First-principles data

| crystal | system | functional | remark | result |
|---|---|---|---|---|
| amorphous SiO2 with 4.1 OH per 100 Å² of surface | reaction Mo(MeCp)(CO)2(NO) → Mo(MeCp)(CO)(NO)* + CO (Mo(MeCp)(CO)2(NO) = dicarbonyl(methylcyclopentadienyl)(nitrosyl)molybdenum) at a full inhibitor layer of bis(dimethylamino)dimethylsilane (bound by SiMe2(NMe2)2 + H* → SiC4H12N* + C2H7N; 2.1 per nm²), cell footprint 1.45 nm² | HSE06-D3(BJ)//r2SCAN+rVV10 | not checked against measurements; an unconfirmed saddle; one patch of a glass that a learned potential made; the slab has a lower form | transition-state energy referenced to the reactants at infinite separation 1.57 eV; E_a from the adsorbed state 2.39 eV; E_TS(inhibited) − E_TS(uninhibited), each at its best site 0.78 eV |
| amorphous HfO2 with 6.7 OH per 100 Å² of surface | reaction [CHO2]* + Hf(NMe2)4 → NMe2* + [CHO2]Hf(NMe2)3* (Hf(NMe2)4 = tetrakis(dimethylamido)hafnium) at a full inhibitor layer of HCOOH (bound by HCOOH + OH* → CHO2* + H2O; 6.7 per nm²), less one molecule per cell,, cell footprint 1.19 nm² | r2SCAN+rVV10 | not checked against measurements; from a constrained structure, not a true saddle; one patch of a glass that a learned potential made | transition-state energy referenced to the reactants at infinite separation -1.32 eV |
| clean (0001) surface of ruthenium | reaction Ru(tmm)(CO)3 → C7H5O3Ru* + H* (by C-H scission; Ru(tmm)(CO)3 = tricarbonyl(trimethylenemethane)ruthenium) at a full inhibitor layer of acetone (bound by acetone → C3H5O* + ½ H2; 4.4 per nm²), cell footprint 1.57 nm² | r2SCAN+rVV10 | not checked against measurements; an unconfirmed saddle; the inhibitors move aside, over an unknown barrier | transition-state energy referenced to the reactants at infinite separation 0.71 eV; E_a from the adsorbed state 1.44 eV; E_TS(inhibited) − E_TS(uninhibited), each at its best site 4.35 eV |
| clean (110) surface of tungsten | reaction SiH(NMe2)3 → SiH(NMe2)2* + NMe2* (SiH(NMe2)3 = tris(dimethylamino)silane) at a full inhibitor layer of butanethiol (bound by BuSH → C4H9S* + ½ H2; 6.1 per nm²), cell footprint 1.48 nm² | rev-vdW-DF2//r2SCAN+rVV10 | not checked against measurements; from a constrained structure, not a true saddle | transition-state energy referenced to the reactants at infinite separation 9.25 eV; E_a from the adsorbed state 9.65 eV; E_TS(inhibited) − E_TS(uninhibited), each at its best site 10.98 eV |
| bare TiN(100) | reaction [C6H6N]* + Ru(acac)2(CO)2 → [C6H6N]Ru(acac)2(CO)* + CO (Ru(acac)2(CO)2 = bis(acetylacetonato)dicarbonylruthenium) at a full inhibitor layer of aniline (bound by aniline → C6H6N* + ½ H2; 4.5 per nm²), less one molecule per cell,, 1.78 nm² cell | r2SCAN+rVV10 | not checked against measurements | transition-state energy referenced to the reactants at infinite separation 1.92 eV; E_a from the adsorbed state 2.77 eV; reaction energy from the separated reactants to the adsorbed products 1.25 eV; overall energy change of reaction from isolated reactants to isolated products 1.37 eV |
| clean (110) surface of copper | reaction Ru(tmm)(CO)3 → Ru(tmm)(CO)2* + CO* (Ru(tmm)(CO)3 = tricarbonyl(trimethylenemethane)ruthenium) at a full inhibitor layer of aniline (bound by aniline → C6H6N* + ½ H2; 3.7 per nm²), cell footprint 1.08 nm² | r2SCAN+rVV10 | not checked against measurements; from a constrained structure, not a true saddle | transition-state energy referenced to the reactants at infinite separation 0.64 eV; E_a from the adsorbed state 1.29 eV; E_TS(inhibited) − E_TS(uninhibited), each at its best site 2.69 eV |
| amorphous Al2O3 with 7.2 OH per 100 Å² of surface | reaction C10H23OSi* + H2 → C10H24OSi + H* at a full inhibitor layer of (dimethylamino)dimethyl(octyl)silane (bound by SiMe2(nOct)(NMe2) + H* → SiC10H23* + C2H7N; 2.7 per nm²), cell footprint 1.11 nm² | ωB97M-V//r2SCAN+rVV10 | r2SCAN+rVV10 missed its lab check on layers' densities and losses; crowded by its periodic images; one patch of a glass that a learned potential made; the slab has a lower form | transition-state energy referenced to the reactants at infinite separation 1.73 eV |
| a-Si3N4 with 4.3 NH2/nm² and 4.3 NH/nm² | reaction Mo(CO)6 → Mo(CO)5* + CO at a full inhibitor layer of octylphosphonic acid (bound by OctPO3H2 + NH2* → PC8H18O3* + NH3; 4.3 per nm²), cell footprint 1.16 nm² | HSE06-D3(BJ)//r2SCAN+rVV10 | not checked against measurements; from a constrained structure, not a true saddle; its edge-sharing tetrahedra may be unusually reactive; one patch of a glass that a learned potential made; other bonds change too; the slab has a lower form | transition-state energy referenced to the reactants at infinite separation 8.32 eV; E_a from the adsorbed state 8.84 eV; E_TS(inhibited) − E_TS(uninhibited), each at its best site 7.83 eV |